Within HSE06 on r²SCAN geometries, an O atom (bonded to 2 In and 1 Ga; 2.13 Å from the defect) at interstitial H (charge +1; as a hydroxyl; nearest metals In at 2.6 Å, In at 2.6 Å, In at 2.7 Å, Ga at 2.8 Å and Ga at 2.8 Å) in low-density amorphous InGaZnO4 (5.53 g/cm³) (remark: such values missed their lab check; a learned potential made the glass; includes a lasting rearrangement of the glass) is found to have a ¹⁷O quadrupole coupling constant (C_Q) of 5.72 MHz.